DFT results

Q: What does rev-vdW-DF2 give for CH3C(O)CHO* dissociation to CH3C(O)CO* + H* at the (111) surface of copper (remark: this method missed its lab check)?
A: The E_TS − E_IS, with the adsorbed reactant as initial state is 1.04 eV and the apparent activation energy relative to the gas-phase reactant is -0.09 eV.

Q: What does DD-RSH-CAM give for Pd on Ti's site in rutile TiO2 [P42/mnm]?
A: The Pd–O nearest-neighbour bond length for charge 0 is 1.98 Å, the Pd dopant offset from the lattice site at q = 0 is 0.00 Å, the Pd–O nearest-neighbour bond length for charge -1 is 2.02 Å, the Pd dopant offset from the lattice site at q = -1 is 0.00 Å, the Pd–O nearest-neighbour bond length for charge -2 is 2.12 Å and the Pd dopant offset from the lattice site at q = -2 is 0.00 Å.

Q: What does r2SCAN+rVV10//rev-vdW-DF2 give for the reaction Ni(dmap)* → Ni(CH3N(CH3)CH2C(CH3)O)* + H* on Ni/Si-terminated NiSi(111) (dmap: 1-dimethylamino-2-propoxide) (remark: this method puts whole depositions too far uphill)?
A: The surface reaction energy ΔE, each adsorbate in its own cell is 0.34 eV.

Q: What does B2GP-PLYP-D3(BJ)//ωB97X-D3(BJ) give for gaseous IrCp(OH2)⁻ (quartet, in loosely held pieces, anion of: aqua(cyclopentadienyl)iridium)?
A: The doublet–quartet electronic energy gap (E_D − E_Q) is 0.10 eV.

Q: What does one-shot HSE06 on r2SCAN+rVV10 orbitals and geometries give for a free-standing (110) slab of polar orthorhombic (Pca21) HfO2 with 8 cation layers (polar axis along c, 3 HF adsorbed on each surface per 36 Å² cell) (remark: this method missed its lab check; sensitive to the arrangement of H; the k-mesh can miss a band edge)?
A: The bulk-referenced ionization potential (average of the two surfaces) is 8.65 eV.

Task: estimate the ωB97M-V without VV10//ωB97X-D3(BJ) result for gaseous FeI2(CO)4 (name: tetracarbonyldiiodoiron).
Answer: net dipole moment 0.00 D

Q: What does scalar-relativistic r2SCAN give for the isolated neutral Cl–Lu diatomic system (lowest-lying state found, classical elastic scattering, repulsive part of the interaction, Cl initially at rest, vs. Lu lab kinetic energy) (remark: not checked against measurements)?
A: The nuclear stopping cross section at 594 eV is 684 eV Å², the nuclear stopping cross section at 1781 eV is 1260 eV Å², the nuclear stopping cross section at 5936 eV is 2210 eV Å² and the nuclear stopping cross section at 17807 eV is 3430 eV Å².

Task: estimate the rev-vdW-DF2 result for the band of the umbrella of CH3 bonded to C (one mode per cell) at the reacting site after the step O-H* + Si(nPr)Cl3 → O-Si(nPr)Cl2* + HCl on amorphous SiO2 surface with 4.1 OH groups per nm² (slab model with a cell area of 1.5 nm²) (remark: not checked against measurements; one small patch, and a learned potential made the glass; the product may have lower forms).
Answer: IR intensity per cell with the field normal to the surface 0.5 km/mol

Q: What does r²SCAN give for the (114)[1-10] symmetric tilt grain boundary in C11b WSi2?
A: The minimum Si–Si separation is 2.33 Å, the closest Si-W approach is 2.45 Å and the minimum W–W separation is 3.04 Å.

Q: What does r2SCAN+rVV10 give for the P21/c phase of ZrO2 (epitaxially strained to the (111) plane of the polar phase at +2% biaxial strain, in its own lowest-energy orientation) (remark: not checked against measurements)?
A: The calculated bandgap energy is 4.41 eV.

Task: estimate the transition-state theory on rev-vdW-DF2//r2SCAN+rVV10 (no better than guessing on published processes) result for the initial uptake of MoCl5 after the inhibitor butanoic acid (100 Pa; a layer with a one-molecule gap in each cell wherever it stays) on clean Mo(110) vs. amorphous SiO2 with 4.1 OH/nm² (precursor partial pressure 10 Pa) (remark: this method missed its lab check on sticking probabilities; first steps on ideal surfaces, not a film's selectivity; one patch of a glass that a learned potential made; the slab has a lower form; this approach missed its lab check on selectivity; uptake on SiO2 is rough).
Answer: log10 uptake rate on Mo(110) minus log10 uptake rate on SiO2 at 250 °C 4.4

Task: estimate the ωB97M(2) with measured sublimation enthalpies and rev-vdW-DF2's formation energy of the solid result for the reaction Co(Me-amd)2(g) + SiHCl3(g) → CoSi(s) + 2 CH3NCNCH3(g) + C2H4(g) + 3 HCl(g) (Me-amd: N,N'-dimethylacetamidinate) (remark: the same calculation in ωB97M-V missed its lab check).
Answer: reaction enthalpy at 298 K 3.64 eV

Q: What does r2SCAN+rVV10 give for SiMe3F adsorbed on bare W(110) (undissociated, 0.88 molecules/nm²)?
A: The minimum F-W distance between adsorbate F and surface W is 2.31 Å and the largest adsorption-induced change in Si-F bond length is 0.050 Å.

Q: What does HISS give for an O vacancy near the interface of amorphous HfO2 on amorphous InGaZnO4 (2.0 Å into the amorphous InGaZnO4 from interface 2, total charge +2, reaction: H in the O vacancy + H on a nearby anion → the vacancy + H2) (remark: one path at one site in one model; an end point may not be fully relaxed; may include a change elsewhere in the stack; a higher saddle may be missing; not checked against measurements)?
A: The backward barrier is 0.87 eV.

Q: What does ωB97M-V//ωB97X-D3(BJ) give for gaseous TeI4 (name: tellurium tetraiodide)?
A: The cation relaxation energy (E_rearranged − E_neutral geometry) is -0.70 eV and the anion energy change on optimisation from the neutral molecule's geometry is -1.13 eV.

Task: estimate the r2SCAN on rescaled RPBE geometries result for the N–vacancy complex in iron (Fe) [Im-3m] (ferromagnetic state) (remark: not checked against measurements; this functional tends to overestimate metals' moments).
Answer: log10 of the vacancy concentration per host atom required to trap 50% of the N at 100 °C -5.4, log10 of the vacancy concentration per host atom required to trap 50% of the N at 400 °C -3.1 and log10 of the vacancy concentration per host atom required to trap 50% of the N at 800 °C -2.0

Task: estimate the rev-vdW-DF2//r2SCAN+rVV10 result for the reaction Ru(CO)* → Ru(CO)(g) at the added Ru atom (originally bonded to 3 Ru) on Ru(0001) carrying one adatom (in-plane supercell area: 1.57 nm2) (remark: not checked against measurements; its electronic state is in doubt).
Answer: energy required for desorption of the etch product 4.50 eV

Q: What does HSE06-D3//r2SCAN+rVV10 give for Mn(MeCp)(CO)3 adsorbed on hydroxylated α-Al2O3(0001), with 15.3 bridging OH per nm² (coverage 0.73 per nm², intact) (remark: not checked against measurements)?
A: The energy of adsorption, negative when adsorption is favorable is -0.92 eV.

Q: What does r2SCAN+rVV10 give for MeNH2 adsorbed on Si(111), with one H on each top Si atom (undissociated, 0.87 molecules/nm²)?
A: The nearest nonbonded approach of adsorbate N to surface H is 2.64 Å, the largest adsorption-induced change in C-H bond length is -0.007 Å, the largest adsorption-induced change in N-H bond length is 0.002 Å and the largest adsorption-induced change in C-N bond length is -0.001 Å.

Q: What does a collision-limit estimate on ωB97M(2)//PBE0-D3(BJ) give for the gas-phase reaction YCp3(NMe3) → YCp3 + NMe3 (remark: not checked against measurements)?
A: The log₁₀ of the upper-bound high-pressure-limit rate coefficient in s⁻¹ at 200 °C is 11.9 and the log₁₀ of the upper-bound high-pressure-limit rate coefficient in s⁻¹ at 300 °C is 13.0.

Q: What does r2SCAN-D4/SMD//B3LYP-D4 with no outer waters give for the aqueous conversion of [Zn(CHN4)(H2O)5]⁺ (octahedral, singlet, ligand bound by 1 ring N) to [Zn(CHN4)(H2O)4]⁺ (trigonal bipyramidal, singlet, ligand bound by 1 ring N) (balanced by liquid water; ligand, in any protonation state: tetrazolate) (remark: not checked against measurements)?
A: The standard free energy change ΔG° at 25 °C is 4.7 kJ/mol.

Task: estimate the r2SCAN+rVV10 result for one He atom in a-InGaZnO4 (deepest energy well in a single cell, centered 2.49 Å from the closest atom of the undisturbed matrix, with a closest contact of 2.55 Å between He and O) (remark: not checked against measurements; a learned potential made the glass).
Answer: E(host + dissolved gas) − E(host) − E(free gas) 0.07 eV and E_sol(with ZPE) − E_sol(without ZPE) 0.04 eV

Q: What does LAK ΔSCF on r2SCAN geometries give for an O atom (neighbours Zn at 1.87 Å (which has 4 O), In at 2.16 Å (6 O), In at 2.25 Å (5 O), In at 2.26 Å (5 O); 2.75 Å from the defect) at an O vacancy (charge +2; the missing O was bonded to 3 In and 1 Zn; nearest metals In at 2.2 Å, In at 2.2 Å, In at 2.4 Å, Zn at 2.9 Å and In at 3.6 Å) in amorphous In-Ga-Zn-O (In:Ga:Zn = 2:1:1) (remark: not checked against measurements; a learned potential made the glass; includes a lasting rearrangement of the glass; without the cell's charged background, about 0.2 eV higher per unit of positive charge)?
A: The ΔE_B(O 1s) with respect to the pristine-film O average is 0.61 eV.

Task: estimate the r²SCAN result for S substituting for Si at the coincidence interface of tetragonal MoSi2(110) with Si-terminated 3C-SiC(111) (substituting for Si 1.0 Å from the interface plane, one solute atom per 0.71 nm², matched at 4:9 surface cells, rotated by 0.1°, SiC strained by -2% and -2.3%) (remark: not checked against measurements; an idealized interface, with no sites tried inside the SiC).
Answer: E_seg vs. substitutional solute in bulk MoSi2 (E_seg < 0: segregation favored) -1.99 eV